Computed values

| crystal | space group | case | theory | result | experiment |
|---|---|---|---|---|---|
| Ni<sub>6</sub>AlSi | P4/mmm, #123 | u: 11.7, j: 0.93, double counting: fixed, bands: r2scan, kelvin: 833 | r²SCAN+DMFT at 833 K with U = 11.7 eV, J = 0.93 eV and a fixed double counting, paramagnetic | energy gap from paramagnetic DMFT 0.0 eV; largest persistent on-site moment along one axis in the paramagnetic DMFT solution 0.20 μB | - |
| V<sub>3</sub>Si<sub>2</sub>O<sub>8</sub> | P2<sub>1</sub>/c, #14 | (100) face | r2SCAN meta-GGA | ionisation energy 4.90 eV | - |
| Ba<sub>4</sub>Ti<sub>3</sub>O<sub>10</sub> | I4/mmm, #139 | - | HSE06 hybrid DFT | calculated E<sub>gap</sub> 3.25 eV | - |
| BiScSe3 | P21/m | (10-1) surface | r²SCAN+rVV10 | ionisation energy 5.74 eV | - |
| Al<sub>2</sub>IrO<sub>6</sub> | P321, #150 | - | r2SCAN meta-GGA | volume per atom 9.4 A^3/atom | - |
| Cu<sub>3</sub>MgFe<sub>2</sub>O<sub>8</sub> | R-3m, #166 | - | r²SCAN+U | volume per atom 10.2 A^3/atom | - |
| NaSCN | Pnma, #62 | - | r²SCAN+rVV10 | density 1.86 g/cm3; energy relative to competing phases 66 meV atom⁻¹; cohesive energy 4.63 eV/atom | density = 1.7 g/cm³ |
| cubic LaTiO3 | Pm-3m | - | r2SCAN meta-GGA | density 6.41 g/cm3; energy relative to competing phases 42 meV atom⁻¹; cohesive energy 6.91 eV/atom; DOS at E<sub>F</sub> 0.41 per eV per atom | - |
| HfPtGe | Pnma, #62 | NSP calculation | r2SCAN meta-GGA | volume per atom 16.8 A^3/atom | - |
| Sm<sub>2</sub>Ru<sub>5</sub>Ga<sub>9</sub> | I4/mmm, #139 | (110) face | r2SCAN meta-GGA | γ<sub>surf</sub> 1.58 J m⁻² | - |
| MgNi<sub>3</sub>H<sub>6</sub> | R3, #146 | - | r2SCAN meta-GGA | magnetic moment 0.00 μB/atom | - |
| Ca<sub>2</sub>MgO<sub>3</sub> | P-3m1, #164 | - | derived from r²SCAN and from AFQMC on cohesion (with the RPA's size correction) | volumetric cohesive energy E<sub>coh</sub>/V from auxiliary-field QMC 0.434 eV/Å³ | - |
| Fe<sub>7</sub>Ge | R-3m, #166 | double counting: fixed, bands: r2scan, kelvin: 600 | r²SCAN+DMFT at 600 K with a fixed double counting | minimum of the magnetic-ion character at the VBM and at the CBM (DMFT, 0 if gapless or if the gap is set by a wide band) 0.00 %; DMFT lasting moment m averaged over the Fe sites 1.63 μB | - |
| Cd<sub>4</sub>BeTe<sub>5</sub> | I-4, #82 | - | HSE06, with r²SCAN's spin-orbit correction | calculated absorber band gap in the cell 1.72 eV | - |
| Mg<sub>3</sub>ZrCu<sub>8</sub> | P3m1, #156 | - | r2SCAN meta-GGA | ΔH<sub>f</sub> -0.14 eV/atom | - |
| Ti<sub>3</sub>C<sub>2</sub>N | Immm, #71 | - | r²SCAN+DMFT at 600 K with a fixed double counting, paramagnetic | energy gap from paramagnetic DMFT 0.0 eV; DMFT mass enhancement 1.09; instantaneous local moment (DFT+DMFT) 1.458 μB | - |
| β-Be<sub>3</sub>N<sub>2</sub> | - | - | r2SCAN meta-GGA | elastic shear modulus 189 GPa; elastic modulus (E) 443 GPa | - |
| Co<sub>4</sub>Ga<sub>3</sub>Ge | R3, #146 | - | r2SCAN meta-GGA | density 8.82 g/cm3; energy relative to competing phases 50 meV atom⁻¹; cohesive energy 4.03 eV/atom; DOS at E<sub>F</sub> 0.77 per eV per atom | - |
| BaCdS<sub>2</sub> | Pmc2<sub>1</sub>, #26 | - | r²SCAN+rVV10 | density 4.76 g/cm3; energy relative to competing phases 49 meV atom⁻¹; cohesive energy 4.03 eV/atom | - |
| Mg<sub>4</sub>VO<sub>5</sub> | C2/m, #12 | start: r²SCAN | DFT (r²SCAN) | r²SCAN bandgap before the G₀W₀ correction 2.15 eV | - |
| Hf5CuBi3 | P63/mcm | (11-20) surface | r2SCAN meta-GGA | work function 4.02 eV | - |
| NaBaScSi<sub>2</sub>O<sub>7</sub> | P2<sub>1</sub>/m, #11 | - | HSE06 hybrid DFT | calculated lowest direct bandgap 6.39 eV | - |
| E-phase TiNiSi | - | (112) face, NSP calculation | r2SCAN meta-GGA | work function 4.49 eV | - |
| As<sub>2</sub>Te<sub>2</sub>Se | P2<sub>1</sub>/c, #14 | - | r2SCAN meta-GGA | ΔH<sub>f</sub> -0.05 eV/atom | - |